First-principles data

Formula & Case & Method & Remark & C_Q(¹⁷O) [MHz] \\
\hline
amorphous ternary oxide containing indium and gallium in a mole ratio of 1 to 5 & O atom (bonded to 3 Ga; 3.98 Å from the defect) at interstitial H (charge -1; as a hydroxyl; nearest metals Ga at 2.4 Å, Ga at 2.5 Å, In at 2.6 Å, Ga at 3.0 Å and Ga at 3.1 Å) & HSE06 on r2SCAN geometries & such values missed their lab check; a learned potential made the glass; metals trap two of the electrons, and in HSE06 such forms are almost never as stable as charge +1 & 5.75 \\